crystal  space group  system  method  remark  result
bare Cu(111)  -  Br atom (bonded to Zr, and to Cu of the surface; one of 2 alike) of intact adsorbed ZrBr4, coverage 1.14 per nm²  RPBE ΔSCF on r2SCAN+rVV10 geometries  not checked against measurements  chemical shift of the bromine 3d5/2 binding energy relative to bromine bonded to zirconium in ZrBr4 vapour, corrected by adding the work function of the adsorbate-free surface -2.38 eV
interstitial carbon at the (011) twin boundary in C54 TiSi2  -  A = 1.13 nm² per solute, unit cell set with c > b > a  r²SCAN  not checked against measurements; the fracture surfaces are metastable  Rice-Wang change in work of separation per solute atom, solute at its most stable site on either fracture surface (negative if embrittling) -1.99 eV; ΔW_sep per unit area with the solute on its preferred fracture surface, at the most stable site -0.28 J m-2; E_seg^FS (interstitial in bulk TiSi2 → lowest-energy site on either fracture surface, negative = bound) -2.13 eV
amorphous In-Ga-Zn oxide (In:Ga:Zn = 5:1:6)  -  O atom (bonded to 1 In and 3 Zn; 3.04 Å from the defect) at interstitial H (charge -1; as a hydroxyl; nearest metals Zn at 2.4 Å, Zn at 2.5 Å, Zn at 2.5 Å, Ga at 2.7 Å and In at 2.8 Å)  HSE06 on r2SCAN geometries  such values missed their lab check; a learned potential made the glass; it may ionize in a larger cell; metals trap two of the electrons, and in HSE06 such forms are almost never as stable as charge +1; includes a lasting rearrangement of the glass  ¹⁷O quadrupole coupling C_Q (eQV_zz/h) -5.01 MHz
InGaZnO4 in a low-density amorphous state at 5.24 g/cm³  -  O atom (bonded to 1 In, 1 Ga and 1 Zn; 3.22 Å from the defect) at an O vacancy (charge +2; the missing O was bonded to 2 Ga and 1 Zn; nearest metals Ga at 2.3 Å, Ga at 2.8 Å, Zn at 3.4 Å and In at 4.0 Å)  r²SCAN  not checked against measurements; a learned potential made the glass; without the cell's charged background, about 0.2 eV higher per unit of positive charge; with the core hole its sign may differ  initial-state O 1s core-level shift (CLS) from the mean O binding energy in the defect-free film 0.39 eV; initial-state chemical shift of the O 1s XPS binding energy from the same atom's defect-free value 0.58 eV
hydroxylated α-cristobalite SiO2(101) (4.9 OH/nm², single silanols)  -  etch step (*O)3ZrF + HCl(g) → (*O)2ZrClF···*OH (HCl adding across the Zr-O back bond; Zr in place of the reacting Si atom), periodic slab with a lateral area of 1.63 nm²  transition-state theory on RPBE//r2SCAN+rVV10  r2SCAN+rVV10 missed its lab check on barriers  log10 of the forward rate per vacant site (s⁻¹) from the gas at a reactant partial pressure of 1 Torr and 25 °C -2.5; log10 of the forward rate per vacant site (s⁻¹) from the gas at a reactant partial pressure of 1 Torr and 250 °C -0.4; log10 of the forward rate per vacant site (s⁻¹) from the gas at a reactant partial pressure of 1 Torr and 600 °C 0.9
HNEtMe adsorbed on TiN(111), with a full layer of NH in the places of the next N  -  coverage 1.08 per nm², intact  vdW-DF2  not checked against measurements; an idealized termination  adsorption energy E_ads (negative = exothermic) -0.41 eV
amorphous Si2N2O (1.7 NH2/nm², 3.4 OH/nm², 3.4 NH/nm²)  -  reaction N-H* + B2H6 → N-B2H5* + H2, lateral cell area: 1.18 nm²  r2SCAN+rVV10  this method missed its lab check on barriers; a lower path may exist; its edge-sharing tetrahedra may be unusually reactive; one patch of a glass that a learned potential made; other bonds change too; the slab has a lower form  activation barrier from the adsorbed state 1.37 eV; energy of the transition state with respect to the separated reactants 0.99 eV; largest barrier from a minimum on the path itself 1.46 eV
HfO2:(In,Ta) in the polar Pca2₁ phase, on 12.5% and 12.5% of cation sites respectively  -  fully relaxed, single Hf24In4Ta4O64 SQS  DFT-LDA  not checked against measurements  calculated E_gap (counting any defect levels) 3.63 eV
single K atom on freestanding pristine monolayer TiS2 in the 1T phase  -  at the relaxed adatom position  r2SCAN+rVV10  -  net atomic charge of K from Bader analysis 0.90 e; μ_K (Hirshfeld) 0.00 μ_B; total magnetization 0 μ_B; d_min(K–S) 3.06 Å
O interstitial in amorphous Ga2O3  -  site relaxing to a peroxide at q = 0, d(O–Ga) = 1.86, 2.16 Å on the first O and 1.90, 2.16 Å on the second, EF = E_CBM, μ_O = ½E(O2)  HISS  a learned potential made the glass; not checked against measurements, and a related check on crystals missed; one site in one model  defect formation energy, q = 0 0.68 eV; defect formation energy, q = -2 -2.70 eV
HfOF2 in amorphous form  -  reaction HfCl2* + 2 F* → Hf vacancy + HfF2Cl2(g) at a top Hf atom (originally bonded to 6 F), lateral cell area of 1.39 nm²  r2SCAN+rVV10  not checked against measurements; one site of one small amorphous model  energy change on desorption of the etch product 2.94 eV
SiO2 on Si(111)  -  Si atom (bonded to 4 O at 1.59 to 1.64 Å; 5.4 Å into the amorphous SiO2 from the interface) in a stack  PBEsol ΔSCF on HSE06 geometries  atoms' shifts narrowly missed their lab check; one small model of the interface; the frozen core made Si's shifts 12% too large in test molecules; includes this model's interface dipole  EB − ⟨EB⟩ for Si 2p (average taken inside the Si layer) 3.79 eV; Si 2p binding-energy shift in the initial-state approximation, referenced to the mean line inside the silicon 1.47 eV; final-state (relaxation) component of the Si 2p chemical shift referenced to the mean peak position inside the silicon 2.32 eV
aqueous half-reaction [PtCl(OH)3(H2O)2] + 2 H⁺ + 2 e⁻ ⇌ [PtCl(OH)(H2O)2] + 2 H2O  -  -  PBE0-D3(BJ)/SMD//B3LYP-D4 with no outer waters  the same calculation in ωB97M-V/SMD missed its lab check; the method's mean absolute error on like measurements is 0.38 V  E°_red (vs. SHE) 1.10 V
polar orthorhombic hafnia  No. 29  C interstitial  HSE  a lower state may be missing; this method missed its lab check  highest stable charge q 4 e; lowest stable defect charge state -2 e
gaseous BMe3(NMe3)  -  name: trimethyl(trimethylamine)boron  binary-encounter-Bethe (BEB) theory on Hartree-Fock orbitals with an ωB97M-V threshold  not checked against measurements  total cross section for ionization by electron impact at 10 eV 0.195 Å²; total cross section for ionization by electron impact at 12 eV 0.848 Å²; total cross section for ionization by electron impact at 15 eV 2.57 Å²; total cross section for ionization by electron impact at 20 eV 7.33 Å²; total cross section for ionization by electron impact at 30 eV 14.5 Å²; total cross section for ionization by electron impact at 50 eV 20.5 Å²
glassy phosphosilicate network of composition Si32P4O74 with 0.125 P atoms per Si  -  reaction Si-O + H2 → Si-H + H-O of one molecule with one Si-O bond, one site picked for a low-lying product, d(Si–O) = 1.63 Å, ∠Si–O–Si = 156°, attacked Si bound to 4 O, leaving O to 2 Si  PBE0-D3(BJ) on r2SCAN+rVV10 geometries  the glass is a bond-switching model  calculated HOMO–LUMO gap at Γ of the initial molecule-free cell 7.85 eV; calculated Γ-point band gap of the supercell in the pre-reaction complex 7.89 eV; calculated zone-centre energy gap of the cell at the reaction's saddle point 7.73 eV; calculated supercell band gap at Γ in the product state 7.91 eV
c-silicon  -  Nb interstitial, most stable configuration of each charge state  HSE  -  V_rel (q = 0) 7.1 Å3; dE_f/dε for biaxial strain in the (001) plane, tension positive, q = 0 -55 meV/%; dE_f/dε for uniaxial stress ∥ [110] (ε > 0 in tension, q = 0, min. over orientations) -31 meV/%; strain derivative of the defect formation energy for uniaxial stress along [110] (tensile strain positive), charge state 0, maximum over defect orientations -21 meV/%
gas-phase dissociative ionization e⁻ + InEt3 → InEt2 + C2H5⁺ + 2 e⁻  -  -  r2SCAN-D4//ωB97X-D3(BJ)  not checked against measurements  0 K thermochemical limit for the reaction 10.40 eV
Cl⁺ elimination from WHCl2⁺ in vacuum to yield WHCl  -  -  ωB97M-V//ωB97X-D3(BJ)  not checked against measurements  energy of dissociation at 0 K 9.35 eV
hydroxylated m-ZrO2(-111), bridging OH coverage 4.5 nm⁻²  -  reaction Ru(EtCp)(NC4H4) → Ru(NC4H4)* + EtCp* (Ru(EtCp)(NC4H4) = (ethylcyclopentadienyl)(pyrrolyl)ruthenium), lateral cell area: 1.33 nm²  r2SCAN+rVV10  not checked against measurements  ΔE, separated reactants → adsorbed products 1.16 eV
Ru (0001), bare  -  methoxo(methyl)bis(methylcyclopentadienyl)hafnium adsorbed on a full inhibitor layer of (dimethylamino)trimethylsilane (bound by SiMe3(NMe2) → SiC5H14N* + ½ H2; 1.9 per nm²), less one molecule per cell,, lateral cell area: 1.57 nm²  rev-vdW-DF2//r2SCAN+rVV10  not checked against measurements  adsorption energy of the intact molecule, negative when bound -1.07 eV
bare (110)-oriented molybdenum surface  -  C atom (bonded to H and 2 N, and to 2 Mo of the surface) of intact adsorbed 1,2,4-triazole, areal coverage of 0.89 per square nanometer  RPBE ΔSCF on r2SCAN+rVV10 geometries  not checked against measurements  core-level C 1s binding-energy shift (relative to C bonded to H and 2 N in gaseous triazole, 1.32 and 1.34 Å from its heavy neighbours, after adding the adsorbate-free surface's work function) -2.32 eV
S–Br pair (neutral atoms, isolated)  -  head-on impact, CM-frame energies, lowest electronic state obtained  scalar-relativistic PBE0  not checked against measurements  closest-approach distance at 1000 eV 0.519 Å; closest-approach distance at 3000 eV 0.3429 Å
free-standing ZrO2 slab (parent phase: monoclinic P21/c, orientation: (-111), cation layers: 6)  -  bare slab, 2 La_Zr + 1 V_O per 44 Å² cell, La in the 2nd cation layer  one-shot HSE06 on r2SCAN+rVV10 orbitals and geometries  not checked against measurements; the k-mesh can miss a band edge  ionization energy (IE) on the side nearer the dopant atoms 6.86 eV; ionisation energy of the far face 7.59 eV; χ (dopant-side surface) 2.22 eV; EA (far face) 2.95 eV; calculated E_gap (counting any surface states) 4.65 eV